{"compound": "hydroxylated α-Al2O3(0001) with 15.3 bridging OH/nm²", "system": "reaction O-H* + Hf(NEtMe)4 → O-Hf(NEtMe)3* + HNEtMe (first ligand exchange), surface cell area 1.37 nm²", "method": "RPBE//r2SCAN+rVV10", "remark": "not checked against measurements", "reaction energy (from the separated reactants to the separated products, at the best site found) [eV]": -0.20}
{"compound": "organosilicate glass (SiCOH) with one methyl group to three Si (modelled as Si30C10O55H30)", "system": "reaction Si-O + CH3OH → Si-OCH3 + H-O of one molecule with one Si-O bond, mean over 3 typical bonds", "method": "r2SCAN+rVV10", "remark": "this method missed its lab check on reaction energies; the glass is a bond-switching model", "reaction energy (from the free gas and the empty glass, negative if favourable) [eV]": 0.35}
{"compound": "reaction Si3H8* → SiH3SiH2SiH2* + H* on Si-terminated PtSi(011) (axes b < a < c) precovered with 6.3 Cl per nm²", "system": "1.58 nm² surface supercell", "method": "RPBE//rev-vdW-DF2", "remark": "not checked against measurements; the surface itself rearranges", "reaction energy (each species adsorbed separately) [eV]": 1.04}
{"compound": "fragmentation of adsorbed Mo(C6H6)2 into Mo(C6H6) and C6H6 adspecies on Si-terminated Mo5Si3(110)", "method": "rev-vdW-DF2", "remark": "this method puts whole depositions too far uphill", "reaction energy (each species adsorbed separately) [eV]": -2.30}
{"compound": "Ge(100)-(2×1), with one H on each dimer atom", "system": "etch step (*Ge)2(*GeH)GeH + Br(g) → (*Ge)2(*GeH)Ge• + HBr(g) (Br• taking H), 1.28 nm² cell", "method": "HSE06-D3(BJ)//r2SCAN+rVV10 with a ωB97M-V cluster correction", "remark": "not checked against measurements; the path is probably at a poor site; without the halogen atom's spin-orbit coupling", "reaction energy (from the separated reactants to the separated products) [eV]": -0.70, "reaction energy (from the separated reactants to the adsorbed products, before desorption) [eV]": -0.92}
{"compound": "formation of HN(CH3)2* and Hf* from Hf(N(CH3)2)* and H* on the Hf/N-terminated (100) surface of HfN", "method": "optB88-vdW//rev-vdW-DF2", "remark": "this method puts whole depositions too far uphill", "reaction energy (each species adsorbed separately) [eV]": 1.45}
{"compound": "CHCCCHCHO* + O* -> CHCCCHCO* + OH* on Ir (100)", "method": "RPBE//rev-vdW-DF2", "remark": "not checked against measurements", "reaction energy (each species adsorbed separately) [eV]": -0.47}
{"compound": "bromine loss from adsorbed SiBrI (SiBrI* → SiI* + Br*) on the Si/Ti-terminated C54-TiSi2(131) slab with bulk axes a < b < c", "method": "rev-vdW-DF2", "remark": "not checked against measurements; a bond is so stretched that an adsorbate may be little more than its pieces", "reaction energy (each species adsorbed separately) [eV]": -0.53}
{"compound": "splitting of chemisorbed HCHO into adsorbed HCO and a hydrogen adatom on Al-terminated Ni2Al3(10-11)", "method": "RPBE//rev-vdW-DF2", "remark": "not checked against measurements", "reaction energy (each species adsorbed separately) [eV]": -0.06}
{"compound": "Na2Si2O5 (amorphous)", "system": "reaction Na-O + HF → Na-F + H-O of one molecule with one Na-O bond, one 2.55 Å bond, chosen for its low-lying saddle point, between the attacked Na (bonded to 5 O) and the leaving O (bonded to 1 Si and 3 Na, at 84°, 89° and 161° to the bond)", "method": "r2SCAN on r2SCAN+rVV10 geometries", "remark": "the same calculation in r2SCAN+rVV10 missed its lab check on reaction energies; a learned potential made the glass; other bonds change too; the search is unsure in glasses with a metal; the molecule falls apart with no barrier; the attacked bond doesn't fully break", "reaction energy (from the free gas and the empty glass, negative if favourable) [eV]": -1.69}
{"compound": "reaction CH3OH* + Cl* → CH3O* + HCl* on Mo(110) precovered with 5.3 Cl per nm²", "system": "1.12 nm² surface supercell", "method": "r2SCAN+rVV10//rev-vdW-DF2", "remark": "not checked against measurements; the layer rearranges into a higher form than its reference, and a lower one may exist; an adsorbed state may be short-lived", "reaction energy (each species adsorbed separately) [eV]": 0.68}
{"compound": "Al(N(CH3)2)2Cl* ⟶ Al(N(CH3)2)2* + Cl* over Al-terminated D023-ZrAl3(110)", "method": "rev-vdW-DF2", "remark": "this method puts whole depositions too far uphill", "reaction energy (each species adsorbed separately) [eV]": 0.08}
{"compound": "Si0.5Ge0.5(100)-(2×1), with one Cl on each dimer atom", "system": "etch step (*Ge)(*Si)(*SiCl)GeCl + H(g) → (*Si)(*SiCl)GeHCl + *Ge• (H• breaking the Ge-Ge back bond), at a site with one Ge that starts bonded to Cl at 2.16, Si at 2.40, Si at 2.47 and Ge at 2.44 Å, whose 2.44 Å bond breaks, 1.22 nm² cell", "method": "HSE06-D3(BJ)//r2SCAN+rVV10 with a ωB97M-V cluster correction", "remark": "not checked against measurements; one random arrangement of the alloy", "reaction energy (from the separated reactants to the product) [eV]": -0.89}
{"compound": "β-ZrF4(100) slab", "system": "ligand transfer F* + SiCl4 → Cl* + SiFCl3, which hands Cl to a top Zr atom (originally bonded to 6 F; already with 2 Cl in place of as many F), surface unit cell of 1.54 nm²", "method": "RPBE//r2SCAN+rVV10", "remark": "not checked against measurements; other bonds change too", "reaction energy (from the separated reactants to the separated products) [eV]": -0.19}
{"compound": "formation of cyclo[CH2CH2CH2CH2CHCH]* and H* from cyclo[CH2CH2CH2CH2CH2CH]* on the Ti5Si3(0001) facet with Si/Ti termination", "method": "rev-vdW-DF2", "remark": "not checked against measurements; the program warned about an electronic state", "reaction energy (each species adsorbed separately) [eV]": -0.72}
{"compound": "hexagonal (wurtzite) ZnO(0001), hydroxylated with 5.6 bridging OH per nm²", "system": "reaction O-H* + O-ZnMe* → (O)2Zn* + CH4 (later ligand exchange; following O-H* + ZnMe2 → O-ZnMe* + CH4; the grafted Zn is bonded to one O and one OH of the surface), 1.08 nm² surface cell", "method": "r2SCAN+rVV10", "remark": "not checked against measurements; may be largely strain; the polar slab has an unscreened field", "reaction energy (to the separated products) [eV]": 1.02, "reaction energy (to the adsorbed products, before desorption) [eV]": 0.82, "desorption energy of the gaseous product [eV]": 0.20}
{"compound": "clean bixbyite In2O3(111) surface", "system": "etch step *OH + *OH → *O + H2O(g) (H2O forming from OH and a neighbouring OH; once the site has reacted with 2 HCl), 1.78 nm² supercell", "method": "HSE06-D3(BJ)//r2SCAN+rVV10", "remark": "not checked against measurements; the initial surface may have a lower form", "reaction energy (to the separated products) [eV]": 2.66}
{"compound": "CH3CH* → CH2CH* + H* step on the (101) face of Al/Cu-terminated θ-CuAl2", "method": "RPBE//rev-vdW-DF2", "remark": "not checked against measurements", "reaction energy (each species adsorbed separately) [eV]": 0.11}
{"compound": "bare (110)-oriented In0.5Ga0.5As substrate", "system": "etch step *Ga + *AsH2 + HBr(g) → *Ga-Br + AsH3(g) (HBr turning AsH2 into AsH3, with its Br going to Ga; once the site has reacted with 2 HBr), 1.46 nm² supercell", "method": "HSE06-D3(BJ)//r2SCAN+rVV10", "remark": "not checked against measurements; other bonds change too; the alloy is an ordered stand-in", "reaction energy (from the separated reactants to the separated products, at the best site found) [eV]": -0.70}
{"compound": "H2O* → OH* + H* on Cp-precovered Rh(211) (1.7 Cp/nm²)", "system": "1.78 nm² surface supercell", "method": "optB88-vdW//rev-vdW-DF2", "remark": "not checked against measurements; the search may have missed a lower arrangement of the layer", "reaction energy (each species adsorbed separately) [eV]": -0.50}
{"compound": "surface reaction CH3CHCH_ads → CH3CCH_ads + H_ads on NiSi(010) terminated by both Ni and Si atoms (axis convention b < a < c)", "method": "RPBE//rev-vdW-DF2", "remark": "not checked against measurements", "reaction energy (each species adsorbed separately) [eV]": -0.14}
{"compound": "reaction TaH2(NH3)Cp2* → TaH2(NH2)Cp2* + H* on N-terminated ε-TaN(10-11)", "method": "rev-vdW-DF2", "remark": "this method puts whole depositions too far uphill; an adsorbate's ring lies on the surface, and has nearly left its metal", "reaction energy (each species adsorbed separately) [eV]": -1.38}
{"compound": "porous organosilicate glass (SiCOH) with two methyl groups to three Si (modelled as Si27C18O45H54)", "system": "reaction Si-O + CH3OH → Si-OCH3 + H-O of one molecule with one Si-O bond, mean over 3 typical bonds", "method": "r2SCAN on r2SCAN+rVV10 geometries", "remark": "the same calculation in r2SCAN+rVV10 missed its lab check on reaction energies; the glass is a bond-switching model", "reaction energy (from the free gas and the empty glass, negative if favourable) [eV]": 0.31}
{"compound": "the reaction WO(C6H6)* → WO* + C6H6* on W(110)", "method": "rev-vdW-DF2", "remark": "this method puts whole depositions too far uphill; an adsorbate's ring lies on the surface, and has nearly left its metal", "reaction energy (each species adsorbed separately) [eV]": 0.54}